Computed values

compound & method & remark & result \\
\hline
InAs(110) contacted by Hf3Si2 & r²SCAN with HSE06 band edges & this method failed a lab check: a barrier's change between two contacts on one III–V crystal; this method failed a lab check: a barrier's change between two nitrides or other such compounds on Si or Ge & n-type Schottky barrier -0.461 eV; p-type Schottky barrier 0.710 eV \\
β-W(100)/trirutile MgSb2O6(001) interface & r²SCAN+rVV10 with HSE06 band edges & this method failed a lab check: a barrier's change between two metals on one substrate & n-type Schottky barrier 0.203 eV; p-type Schottky barrier 3.07 eV \\
cubic Cu3Au(100)/cubic ZnS(100) interface, fit 2 & r²SCAN+rVV10 with HSE06 band edges & this method failed a lab check: a barrier's change between two metals on one substrate & n-type Schottky barrier 1.70 eV; p-type Schottky barrier 1.70 eV \\
InAlP2(001) contacted by PtSi & r²SCAN with HSE06 band edges & this method failed a lab check: a barrier's change between two contacts on one III–V crystal; this method failed a lab check: a barrier's change between two nitrides or other such compounds on Si or Ge & n-type Schottky barrier 1.28 eV; p-type Schottky barrier 0.952 eV \\
fcc Pt(111)/rhombohedral GeTe(11-20) interface & r²SCAN+rVV10 with HSE06 band edges & this method failed a lab check: a barrier's change between two metals on one substrate & n-type Schottky barrier 0.667 eV \\
fcc Pt(100)/tetragonal PbF4(001) interface & r²SCAN+rVV10 with HSE06 band edges & this method failed a lab check: a barrier's change between two metals on one substrate & n-type Schottky barrier 0.206 eV; p-type Schottky barrier 3.55 eV \\
BeTe(001) contacted by HfSi2 & r²SCAN with HSE06 band edges & this method failed a lab check: a barrier's change between two contacts on one III–V crystal; this method failed a lab check: a barrier's change between two nitrides or other such compounds on Si or Ge & n-type Schottky barrier 1.32 eV; p-type Schottky barrier 1.09 eV \\
rutile IrO2(110)/cubic BeS(110) interface & r²SCAN+rVV10 with HSE06 band edges & this method failed a lab check: a barrier's change between two metals on one substrate & n-type Schottky barrier 1.89 eV; p-type Schottky barrier 2.18 eV \\
fluorite-structured ThO2(111)/Pt(001) interface & r²SCAN+rVV10 with HSE06 band edges & - & n-type Schottky barrier 3.18 eV \\
InGaAs2(001) contacted by RhGe & r²SCAN with HSE06 band edges & this method failed a lab check: a barrier's change between two contacts on one III–V crystal; this method failed a lab check: a barrier's change between two nitrides or other such compounds on Si or Ge & n-type Schottky barrier 0.0566 eV; p-type Schottky barrier 0.462 eV \\
InGaAs2(110) contacted by TaN & r²SCAN with HSE06 band edges & this method failed a lab check: a barrier's change between two contacts on one III–V crystal; this method failed a lab check: a barrier's change between two nitrides or other such compounds on Si or Ge & n-type Schottky barrier 0.0935 eV; p-type Schottky barrier 0.425 eV \\
Pnma PtGe(001) on Fm-3m MgO(100) & r²SCAN+rVV10 with HSE06 band edges & this method failed a lab check: a barrier's change between two metals on one substrate & n-type Schottky barrier 3.26 eV; p-type Schottky barrier 3.43 eV \\